{"formula": "the aqueous cleavage of the Ti-O bond of Ti(OH)3-OTi(OH)3 (a cluster model of TiO2) by HF", "case": "4 further explicit waters, etchant at 1 mol/L, a path on which the metal first binds the new group", "xc": "LC-ωPBE-D3(BJ)/SMD//B3LYP-D4", "remark": "this method missed its lab check; the change with temperature is unreliable; the metal has fewer neighbors than in many solids, so may react far more easily than its film; the metal may hold too few waters; ωB97M-V's barriers on metals are below measured ones; forms with a further bridge, which can be much lower, were left out", "log10 of the pseudo-first-order Eyring rate constant per bond in s⁻¹ at 80 °C and 1 mol/L etchant": 7.9}
{"formula": "oxidation of the In–As bond in InAs (modeled as the cluster In(OH)2(H2O)-AsH2) by H2O2 together with H3O⁺ in water", "case": "3 further explicit waters, etchant at 1 mol/L, its parts already together, multistep oxidation", "xc": "r2SCAN-D4/SMD//B3LYP-D4", "remark": "this method missed its lab check; the change with temperature is unreliable; B3LYP-D4 and ωB97M-V disagree, so the saddle may be misplaced; the metal has fewer neighbors than in many solids, so may react far more easily than its film; the metal may hold too few waters; ωB97M-V's barriers on metals are below measured ones", "log10 of the Eyring rate constant per bond (s⁻¹) at 80 °C and 1 M preassociated etchant": 4.7}
{"formula": "H2O2-mediated Zr–O bond scission in the ZrO2 model cluster Zr(OH)3-OZr(OH)3 in water without cleavage of the etchant's O–O bond", "case": "3 further explicit waters, etchant at 1 mol/L, a path on which the metal first binds the new group", "xc": "ωB97M-V/SMD//B3LYP-D4", "remark": "this method missed its lab check; the change with temperature is unreliable; the metal has fewer neighbors than in many solids, so may react far more easily than its film; the metal may hold too few waters; ωB97M-V's barriers on metals are below measured ones; forms with a further bridge, which can be much lower, were left out", "log10 of the pseudo-first-order Eyring rate constant per bond in s⁻¹ at 80 °C and 1 mol/L etchant": 4.9}
{"formula": "aqueous reaction Si(CH3)F2-OSiH3 + H2O (Si–O cleavage, low-k organosilicate cluster model)", "case": "3 further explicit waters, in pure water, associative path", "xc": "r2SCAN-D4/SMD//B3LYP-D4", "remark": "this method missed its lab check; the change with temperature is unreliable", "base-10 logarithm of the per-bond Eyring rate (s⁻¹) in neat water at 80 °C": 2.5, "base-10 logarithm of the per-bond Eyring rate (s⁻¹) in neat water at 160 °C": 2.8}
{"formula": "cleavage of the Zr–O bond of the zirconium silicate cluster model Zr(OSiH3)2(OH)-OSiH3 by OH⁻ in water", "case": "3 further explicit waters, etchant at 1 mol/L, hydrolysis", "xc": "r2SCAN-D4/SMD//B3LYP-D4", "remark": "this method missed its lab check; the change with temperature is unreliable; the vibrations don't confirm a saddle; the metal has fewer neighbors than in many solids, so may react far more easily than its film; the metal may hold too few waters; ωB97M-V's barriers on metals are below measured ones; forms with a further bridge, which can be much lower, were left out", "log10 of the pseudo-first-order Eyring rate constant per bond in s⁻¹ at 80 °C and 1 mol/L etchant": 5.1}
{"formula": "Si–N scission reaction between F⁻ and a water-solvated silicon nitride cluster (Si(NH2)2(OH)-NHSiH3)", "case": "6 further explicit waters, etchant at 1 mol/L, associative path", "xc": "r2SCAN-D4/SMD//B3LYP-D4", "remark": "this method missed its lab check; the change with temperature is unreliable; ωB97M-V's Si-N barriers are far below those from measured etch rates", "log10 of the pseudo-first-order Eyring rate constant per bond in s⁻¹ at 80 °C and 1 mol/L etchant": 5.4}
{"formula": "wet-etch step in which aqueous HF2⁻ breaks the Si-H bond of the silicon model cluster SiH(SiH3)F-H", "case": "3 further explicit waters, etchant at 1 mol/L, associative path", "xc": "ωB97M-V/C-PCM//B3LYP-D4", "remark": "this method missed its lab check; the change with temperature is unreliable", "log10 of the pseudo-first-order Eyring rate constant per bond in s⁻¹ at 80 °C and 1 mol/L etchant": 3.3}
{"formula": "NH4⁺-assisted Si–N cleavage by aqueous HF2⁻ in the Si(CH3)3-NHSiH3 model of SiCN", "case": "3 further explicit waters, etchant at 1 mol/L, its parts already together, direct path with no adduct", "xc": "ωB97M-V/C-PCM//B3LYP-D4", "remark": "this method missed its lab check; the change with temperature is unreliable; ωB97M-V's Si-N barriers are far below those from measured etch rates", "log10 of the Eyring rate constant per bond (s⁻¹) at 80 °C and 1 M preassociated etchant": -0.8}
{"formula": "aqueous-phase hydrolysis of the In-N linkage by water in the InF2(H2O)-NHIn(OH)2(H2O) cluster representing InN", "case": "3 further explicit waters, in pure water, hydrolysis", "xc": "r2SCAN-D4/SMD//B3LYP-D4", "remark": "this method missed its lab check; the change with temperature is unreliable; the metal has fewer neighbors than in many solids, so may react far more easily than its film; the metal may hold too few waters; ωB97M-V's barriers on metals are below measured ones; forms with a further bridge, which can be much lower, were left out", "base-10 logarithm of the per-bond Eyring rate (s⁻¹) in neat water at 80 °C": 3.4, "base-10 logarithm of the per-bond Eyring rate (s⁻¹) in neat water at 160 °C": 5.0}
{"formula": "the aqueous cleavage of the Sn-O bond of Sn(OH)3-OSi(OH)3 (a cluster model of a silicate of Sn) by F⁻", "case": "3 further explicit waters, etchant at 1 mol/L, a path on which the metal first binds the new group", "xc": "ωB97M-V/C-PCM//B3LYP-D4", "remark": "this method missed its lab check; the change with temperature is unreliable; the metal has fewer neighbors than in many solids, so may react far more easily than its film; the metal may hold too few waters; ωB97M-V's barriers on metals are below measured ones; forms with a further bridge, which can be much lower, were left out", "log10 of the pseudo-first-order Eyring rate constant per bond in s⁻¹ at 80 °C and 1 mol/L etchant": 6.6}
{"formula": "aqueous oxidation of the Ge-H bond of GeH2(GeH3)-H (a cluster model of germanium) by peracetic acid with HF", "case": "3 further explicit waters, etchant at 1 mol/L, its parts already together, one-step oxidation", "xc": "r2SCAN-D4/SMD//B3LYP-D4", "remark": "this method missed its lab check; the change with temperature is unreliable; B3LYP-D4 and ωB97M-V disagree, so the saddle may be misplaced; ωB97M-V's barriers for Ge and SiGe are far above those from measured etch rates", "log10 of the Eyring rate constant per bond (s⁻¹) at 80 °C and 1 M preassociated etchant": 1.3}
{"formula": "the aqueous cleavage of the Ga-P bond of Ga(OH)2(H2O)-PH2 (a cluster model of GaP) by H3PO4", "case": "3 further explicit waters, etchant at 1 mol/L, a path on which the metal first binds the new group", "xc": "r2SCAN-D4/SMD//B3LYP-D4", "remark": "this method missed its lab check; the change with temperature is unreliable; the metal has fewer neighbors than in many solids, so may react far more easily than its film; the metal may hold too few waters; ωB97M-V's barriers on metals are below measured ones", "log10 of the pseudo-first-order Eyring rate constant per bond in s⁻¹ at 80 °C and 1 mol/L etchant": 4.9, "log10 of the pseudo-first-order Eyring rate constant per bond in s⁻¹ at 160 °C and 1 mol/L etchant": 6.4}